- GeS [Pmn21]: optB88-vdW (remark: without LO-TO splitting) highest Γ-point phonon frequency 215 cm^-1
- RuNi3Si8 [Pm-3m], +2.4% biaxial strain in the (001) plane, other dimensions held: r²SCAN (remark: doubtful) strain-induced change in total energy 15.62 meV/atom
- hexagonal SeZr₂ [No. 194]: HISS density of states N(E) averaged over approximately EF ± 0.2 eV 0.388 states/eV per atom
- orthorhombic AlMoNb [No. 74]: r²SCAN electron-phonon interaction constant lambda 0.640, mean free path le of conduction electrons at 300 K 3.389 nm
- trigonal Al₂As₅In₄P [No. 156]: PBEsol G_Hill 29.90 GPa, modulus of elasticity (Hill average) 77.31 GPa, c11 104.8 GPa, c12 44.87 GPa, c13 33.67 GPa
- tetragonal Ga₂TaTi₄V [No. 139], -2% biaxial strain in the (001) plane: r²SCAN density of states N(E) averaged over approximately EF ± 0.2 eV 0.924 states/eV per atom, spin polarization around the Fermi energy -7.96 %, maximum atom-resolved spin moment 1.943 μ_B, strain-induced change in total energy 0.288 meV/atom, average in-plane stress (tensile positive) -0.447 GPa
- tetragonal HgNbRh₂ [No. 139]: PBEsol c13 197.2 GPa, c33 321.0 GPa, c44 114.4 GPa, Poisson's ratio νH in the Hill approximation 0.330, speed of sound (longitudinal, polycrystalline) 5.091 km s⁻¹, speed of sound (shear waves, polycrystal) 2.564 km s⁻¹
- tetragonal Ag₂BaSn₂ [No. 139]: TM (remark: doubtful: the cell isn't fully relaxed) calculated bandgap 0.00 eV
- monoclinic LuO₄Y [No. 8]: PBEsol speed of sound (shear waves, polycrystal) 3.033 km s⁻¹, elastic Debye temperature θD 438.0 K
- MgB [R-3m]: r²SCAN c13 13.96 GPa, c33 184.0 GPa, c44 24.81 GPa, Poisson's ratio νH in the Hill approximation 0.223
- orthorhombic Co₃Ta [No. 59]: PBEsol density of states N(E) averaged over approximately EF ± 0.2 eV 1.251 states/eV per atom, spin polarization around the Fermi energy -21.23 %, maximum atom-resolved spin moment 0.608 μ_B
- hexagonal MoP₅Ta₂Ti₂ [No. 187]: PET-OMat-S (machine-learned potential) lowest optical phonon frequency at Γ (imaginary shown as negative) 77.01 cm^-1